[PBEsol on HSE06 geometries] 4H-SiC, pair made of a titanium dopant on a silicon site and a native carbon interstitial, 4H polytype, charge +1, spin 1/2, on the quasi-cubic site of Si, about Cs symmetry, nucleus: Ti with 6 C at 1.98 to 2.59 Å, part of the defect, 2.31 Å from the atom with the most spin (remark: transition-metal guests' couplings missed their lab check; this charge is never the stable one; much of the isotropic part may be the PAW potential's error; the orbital term is left out, and may be large): A_iso(⁴⁷Ti) = 12.6 MHz
[DD-PBE0 on HSE06 geometries] rutile (TiO2), pair made of a fluorine dopant on an oxygen site and a magnesium dopant on a titanium site, charge 0, spin 1/2, about C1 symmetry, nucleus: Ti with 6 O at 1.85 to 2.11 Å, 2.11 Å from the atom with the most spin (remark: this charge is never the stable one): A_iso(⁴⁷Ti) = 2.68 MHz, A_dip(⁴⁷Ti) (A∥ = A_iso + 2A_dip) = -0.19 MHz, e²qQ/h of ⁴⁷Ti = -13.5 MHz, atomic spin population (Voronoi partitioning) = -0.023 electrons
[PBEsol on HSE06 geometries] m-ZrO2, pair made of a titanium dopant on a zirconium site and a native oxygen interstitial, charge -1, spin 1/2, about C1 symmetry, nucleus: Ti with 7 O at 1.84 to 2.61 Å, part of the defect, 3.64 Å from the atom with the most spin (remark: transition-metal guests' couplings missed their lab check; this charge is never the stable one): A_iso(⁴⁷Ti) = -0.17 MHz, A_dip(⁴⁷Ti) (A∥ = A_iso + 2A_dip) = -0.08 MHz
[r2SCAN on HSE06 geometries] cubic BN (F-43m, cubic), titanium dopant on a boron site, charge 0, spin 1/2, about D2d symmetry, nucleus: Ti with 4 N at 1.85 Å, part of the defect and with the most spin (remark: transition-metal guests' couplings missed their lab check; much of the isotropic part may be the PAW potential's error; the orbital term is left out, and may be large; in a test radical the isotropic part was over 25% off the all-electron value): A_iso(⁴⁷Ti) = 30.8 MHz